Simulation summary

formula	space group	system	method	remark	VBM depth below vacuum [eV]
tetragonal CuTlSe2(110) slab	No. 122	6.2 Å thick layer	revPBE	-	4.83
trigonal ordered Sn0.25Ge0.75(11-20) slab	No. 156	H-terminated 10.4 Å slab	DFT (PBEsol)	-	4.43
trigonal ordered Mg0.5Cd0.25Zn0.25O(11-20) slab	No. 156	5.1 Å thick layer	PBEsol+D3	-	5.23
calcium dibromide	-	(001)-oriented slab, with a thickness of about 11 Å	HSE06 hybrid DFT	-	7.14
β-sodium metaaluminate(010) slab	-	10.6 Å thick layer	HSE06@PBE	-	7.00
α-Sn	Fd-3m	(001) surface, 9.8 Å film, hydrogen-capped	PBEsol+D3	-	4.79
tetragonal ordered Hf0.5Ti0.5O2(110) slab	No. 109	9.4 Å thick layer	HSE06 hybrid DFT	-	8.68
orthorhombic RbTlTe(010) slab	No. 62	10.2 Å thick layer	HSE06@PBE	-	4.13
lanthanum orthoborate	-	(010)-oriented slab, ca. 8 Å thick, outermost oxygen exchanged for selenium	r2SCAN meta-GGA	-	5.29
tetragonal ordered Sc0.6Ga0.4N(110) slab	No. 139	6.6 Å thick layer	DFT (PBEsol)	-	3.98
SnGeSSe3	Cm	sheet, 1 layer	PBE+D3(BJ)	doubtful	5.93
cubic PtSnS(001) slab	No. 198	6.1 Å thick layer	HSE06 hybrid DFT	-	5.84
PdSeS	Pca21	(010) surface, 5.7 Å film	optB88-vdW	-	5.42
molybdenum(IV) sulfide	-	2D sheet	WC	-	5.95
WMoSe4	C2/m	sheet, 2 layers	PBE0@PBE	-	5.56
monoclinic AuTeI(001) slab	No. 14	14.3 Å thick layer	DFT (PBEsol)	-	5.75